Computed values

* tetragonal Y2Pd3ZnSi4 (P-4m2, No. 115), Ni replacing Pd (Ni(Pd)) (5-fold site), 1 in every 12 substituted: r2SCAN near-Fermi-level density of states (DOS, window half-width ≈ 0.4 eV) 0.311 states/eV per atom